First-principles data

- Li5Mg3GeN5 in P1, no. 1: the Wannier-Mott model (on r2SCAN's masses and permittivity) (remark: by the Wannier-Mott model) calculated Eb of the optical-gap exciton 0.14 eV
- Mg2Cr2S5 in P-6m2, no. 187: r2SCAN+rVV10 largest site-resolved magnetic moment 2.79 μB, Js 0.00 T, magnetic energy difference ΔE = E_other − EFM (lowest-energy other order) -1 meV per magnetic atom
- Cu2GeSiO6 in Pmmn: r2SCAN+U shear modulus μ 27 GPa, elastic modulus 68 GPa
- Zn3TeSe2 (116) surface in I-4m2, no. 119: r2SCAN+rVV10 E_surf 0.5 J/m^2
- ZnIn2SnSb4 in P4/mmm, no. 123: r2SCAN+rVV10 volume per atom 27 Å³ per atom
- Ni3Cr4NbO12 in P1, no. 1: r2SCAN+U (remark: the magnetic order is undecided) largest site-resolved magnetic moment 2.47 μB, Js 0.29 T, magnetic energy difference ΔE = E_other − EFM (lowest-energy other order) -35.8 meV per magnetic atom
- VPO5 in P-1, no. 2: r2SCAN meta-GGA shear modulus μ 49 GPa, elastic modulus 115 GPa
- Al3O4(OH) in C2, no. 5: r2SCAN meta-GGA shear modulus μ 159 GPa, elastic modulus 385 GPa
- MgNb3Mn3Be5 in P3m1, no. 156: r2SCAN meta-GGA (remark: the magnetic order is undecided) largest site-resolved magnetic moment 2.12 μB, Js 0.10 T, spin polarization ratio at the Fermi energy (absolute value) 7 %, magnetic energy difference ΔE = E_other − EFM (lowest-energy other order) -54 meV per magnetic atom
- V3Zn2N (110) surface in P4132, no. 213: r2SCAN meta-GGA workfunction 4.3 eV
- La3LuO6 in Ia-3, no. 206: r2SCAN meta-GGA net spin moment 0.0 μB per atom
- SnGeC in P-3m1, no. 164: r2SCAN meta-GGA net spin moment 0.0 μB per atom
- BiGaO2 in P63/mmc: r2SCAN+rVV10 volume per atom 14 Å³ per atom
- YMg3AsP2 in C2/m, no. 12: r2SCAN+rVV10 volume per atom 22 Å³ per atom
- MnCo3Ni4Ge4 in P-3m1, no. 164: r2SCAN meta-GGA energy lowering from the most stable collinear to a spiral spin structure 0.0 meV per magnetic atom, magnitude of the spin-spiral wave vector q 0 ° per nm, deviation from collinearity of the nearest mutually rotated spins in the spin spiral 0.00 °
- Ga2AlSbTe6 in C2/m, no. 12: r2SCAN+rVV10 volume per atom 32 Å³ per atom